DFT results

At the PBEsol level, SrZrP2O8 [C2/m] shows an effective mass of electrons of 1.74 mₑ. At the PBEsol level, HgPbCl6 [R-3] (remark: without LO-TO splitting) shows a highest Γ-point phonon frequency of 255 cm⁻¹. According to HSE06, tetragonal RbIn2IBr2 [I4/mmm, tetragonal] has a calculated band gap Eg of 2.72 eV. According to HSE06+D3(BJ), hexagonal TiSTe [P-6m2, hexagonal] (in the MoSTe lattice) has a calculated band gap Eg of 0.00 eV. At the SOGGA level, tetragonal TiZrBi [I4/mmm, tetragonal] shows a volume per atom of 21.4 Å3/atom. According to HISS, tetragonal Pt2CoAl3 [P4/mmm, tetragonal] ([110] axis strained by +1.5%, remaining dimensions unchanged) (remark: without LO-TO splitting) has a highest Γ-point phonon frequency of 399 cm⁻¹. According to LDA (VWN), tetragonal Y2IrSi2 [P4/mbm, tetragonal] has an electronic DOS in a window of about ±0.2 eV centered on the Fermi energy of 0.503 states/eV per atom. At the WC level, tetragonal LaSc5Al4 [P4/mmm, tetragonal] (remark: doubtful: it includes the strain energy of another functional's geometry) shows a ΔHf of -0.37 eV per atom. According to r2SCAN, orthorhombic InGaAl3N5 [Imm2, orthorhombic] has a volume per atom of 11.5 Å3/atom. At the WC level, monoclinic Au2In2SeS3 [Cm, monoclinic] shows a calculated Eg^dir of 2.005 eV. According to HSE03, monoclinic Ga3In2P4Sb [Cm, monoclinic] (in the Ga3In2As4Sb lattice) has a calculated Eg^dir of 0.559 eV. At the HSEsol level, orthorhombic Ti6CuRu2Zn3 [Cmmm, orthorhombic] shows a calculated band gap Eg of 0.00 eV. According to r2SCAN, C40 vanadium disilicide (+2% biaxial strain in (11-20), no Poisson relaxation) (remark: without LO-TO splitting) has a highest Γ-point phonon frequency of 395 cm⁻¹. At the HSE06 level, orthorhombic Mn2SnS4 [Cmmm, orthorhombic] (under +1.5% shear between [010] and [100]) (remark: without LO-TO splitting) shows a highest Γ-point phonon frequency of 311 cm⁻¹. According to TASK, gallium antimonide (under +1.2% shear between [001] and [110]) has a calculated Eg^dir of 0.672 eV. Measurements on unstrained GaSb (cubic, F-43m) find a band gap of 0.7 eV (300 K). At the HSE06 level, monoclinic Ag2LuGaSe2Te2 [C2, monoclinic] shows a calculated band gap Eg of 1.71 eV. According to r2SCAN, monoclinic KAg2SbSe3S [Cm, monoclinic] (remark: doubtful: it relaxed to a cell whose proportions differ from the given one's by over 8%) has a calculated Eg^dir of 1.080 eV. At the PBEsol level, monoclinic AuSb [P2_1/m, monoclinic] (remark: without LO-TO splitting) shows a highest Γ-point phonon frequency of 138 cm⁻¹. According to SCAN, tetragonal RbScO2 [I-42d, tetragonal] has a hole conductivity effective mass (directional harmonic mean) of 2.018 mₑ. According to HSE06, orthorhombic BaCaIr2Ge6 [Amm2, orthorhombic] has a ΔHf of -0.55 eV per atom. According to LDA, WTa2V3C3 [P3m1] has an electronic DOS in a window of about ±0.2 eV centered on the Fermi energy of 0.435 states/eV per atom. At the r2SCAN level, NaCaLaBr6 [P3] (-1.5% biaxial strain in the (11-20) plane) shows a low-frequency dielectric constant of 11.3. At the r2SCAN level, orthorhombic WRh2Cu [Pmmm, orthorhombic] shows a cell length a of 2.760 Å, a unit-cell parameter b of 3.611 Å, a c-axis lattice parameter of 5.499 Å, a crystal density of 13.73 g/cm³ and an average nearest-neighbor distance of 2.646 Å. At the PBEsol level, triclinic Na2AsPS4 [P1, triclinic] (-1% uniaxial strain parallel to [001]) shows a low-frequency dielectric constant of 8.6. At the r2SCAN+SOC level, Ti3As4 [I-43d] shows an electronic DOS in a window of about ±0.4 eV centered on the Fermi energy of 0.453 states/eV per atom. At the r2SCAN level, orthorhombic Mn2PtB2 [Cmmm, orthorhombic] shows a crystal density of 10.33 g/cm³, an average nearest-neighbor distance of 2.069 Å, a cell length a of 2.962 Å, a unit-cell parameter b of 10.99 Å, a c-axis lattice parameter of 3.226 Å and an average Pt-site bond length (2 nearest neighbors) of 2.270 Å. At the r2SCAN level, rhombohedral Y3ScO6 [R-3, rhombohedral] shows a low-frequency dielectric constant of 13.1. According to r2SCAN, Ti4Mo3Rh [Pmmm] has an electron-phonon coupling strength λ of 1.004 and a mean free path le of conduction electrons at 300 K of 2.527 nm. According to HSE06+D3, monoclinic HfSe2I2 [C2/m, monoclinic] has a volume per atom of 32.9 Å3/atom. According to PBEsol, zinc telluride ([111] axis strained by +1.5%, remaining dimensions unchanged) has a calculated band gap Eg of 1.13 eV. When unstrained ZnTe (zincblende, F-43m) is measured, the band gap is 2.3 eV. At the MACE-MPA-0 (machine-learned potential) level, tetragonal Co4Al3Ge [P4/mmm, tetragonal] ((001) in-plane biaxial strain of -2%) shows an energy relative to the unstrained structure of 8.570 meV/atom and a ⟨σ∥⟩ (tension positive) of -5.793 GPa. According to PBEsol, tetragonal MgCu2GeSe4 [I-42m, tetragonal] (+1.5% uniaxial strain parallel to [001]) (remark: doubtful: the gap is so narrow that the bands may be crossed or inverted) has a calculated Eg^dir of 0.059 eV.